Simulation summary

According to r2SCAN meta-GGA, an ordered alloy with O substituting for 1 of 16 Si atoms in Si (silicon) (space group #227) (neutral Imm2-Si15O under uniaxial tensile stress along [111]) (remark: the cell distorts with no load, and only one orientation of that was followed) has a strain energy (at 1% tensile strain) of 1.0 meV/atom, a strain energy (at 2.5% tensile strain) of 5.8 meV/atom, a strain energy (at 5% tensile strain) of 22.6 meV/atom, a strain energy (at 7.5% tensile strain) of 49.4 meV/atom, a strain energy (at 10% tensile strain) of 84.8 meV/atom and a strain energy (at 12.5% tensile strain) of 127.5 meV/atom.

According to r2SCAN meta-GGA, an ordered alloy with Y substituting for 1 of 8 Al atoms in AlN (aluminum nitride) (space group #186) (hexagonal wurtzite, P3m1-symmetric Al7YN8 cell with no net charge, shear deformation in the (10-10)[-12-10] system, otherwise stress-free) has a strain energy (at 21% shear strain) of 116.1 meV/atom, a strain energy (at 24.5% shear strain) of 149.1 meV/atom and a strain energy (at 28% shear strain) of 182.5 meV/atom.

According to r2SCAN meta-GGA, C (carbon) (space group #227) (under isotropic tensile stress) has a strain energy (at 0.8% mean linear strain) of 4.3 meV/atom, a strain energy (at 2% mean linear strain) of 26.7 meV/atom, a strain energy (at 4% mean linear strain) of 102.0 meV/atom, a strain energy (at 6% mean linear strain) of 218.2 meV/atom, a strain energy (at 8% mean linear strain) of 368.4 meV/atom and a strain energy (at 10% mean linear strain) of 546.7 meV/atom.

According to r2SCAN meta-GGA, an ordered alloy with Mg on 1 of 16 Ge sites in Ge (space group Fd-3m) (neutral Ge15Mg cell of symmetry F-43m, in shear on (111) along [11-2], other stresses relaxed) has a strain energy (at 1.4% shear strain) of 0.4 meV/atom, a strain energy (at 3.5% shear strain) of 2.4 meV/atom, a strain energy (at 7% shear strain) of 9.1 meV/atom, a strain energy (at 10.5% shear strain) of 20.4 meV/atom, a strain energy (at 14% shear strain) of 36.0 meV/atom and a strain energy (at 17.5% shear strain) of 55.4 meV/atom.